Simulation summary

When NbVCo (space group P4₁22) is calculated with PBEsol, the mean atomic volume is 13.4 Å³ per atom.

When NaCa₆Mn₇Te₁₄ (space group P3̄) is calculated with r2SCAN, the magnetic moment is 0.86 Bohr magnetons per atom.